Simulation summary

formula	symmetry	case	theory	E_vac − EF [eV]
BaNi2P4(013) slab	Fddd, No. 70	treated as non-magnetic	DFT-r2SCAN	3.7
Ba3Pt2Bi7(100) slab	P2/m, No. 10	-	r2SCAN+rVV10	3.7
Hf4SbN4Te(111) slab	P2/m, No. 10	-	DFT-r2SCAN	4.5
Ti3IrO(010) slab	Pnma, No. 62	-	DFT-r2SCAN	3.5
BaPdAl	P213	(100) surface	DFT-r2SCAN	3.0
Pd4Pt5Bi	I4/mmm	(116) surface	r2SCAN+rVV10	5.0
RhPdAuIn2	Cmmm	(100) surface	r2SCAN+rVV10	4.7
Sc5Rh2(110) slab	C2/c, No. 15	-	DFT-r2SCAN	3.3
V5S8(110) slab	C2/m, No. 12	-	DFT-PBEsol	5.1
PaPt5Al(112) slab	P4/mmm, No. 123	-	DFT-r2SCAN	4.7
Mo3Sb(110) slab	Pm-3n, No. 223	-	DFT-PBEsol	4.4
TiGe	Pnma	(110) surface	DFT-PBEsol	4.1
IrBe3	P63/mmc	(10-10) surface	DFT-r2SCAN	4.6
HfSb2(101) slab	P4/nmm, No. 129	-	r2SCAN+rVV10	4.8
Ca3GaO(110) slab	Pm-3m, No. 221	-	DFT-r2SCAN	2.4
TiMnCo(112) slab	Cmcm, No. 63	-	DFT-r2SCAN	3.7
Ta2NiOs2Rh(013) slab	Pmma, No. 51	treated as non-magnetic	DFT-PBEsol	4.9
Ni8Ir18Sn(310) slab	Immm, No. 71	treated as non-magnetic	DFT-r2SCAN	4.9
TiFeCo(013) slab	Imma, No. 74	-	DFT-r2SCAN	4.2
CsCa3Ir(100) slab	P2_1/c, No. 14	-	DFT-r2SCAN	2.1
TiW2Ga2B4(010) slab	Immm, No. 71	-	DFT-r2SCAN	3.8
Ti3C(10-13) slab	P-3m1, No. 164	-	DFT-r2SCAN	4.0
ZrNbC2(10-12) slab	P6_3/mmc, No. 194	-	DFT-r2SCAN	4.7
BaPt(11-24) slab	P6_3/mmc, No. 194	-	r2SCAN+rVV10	2.5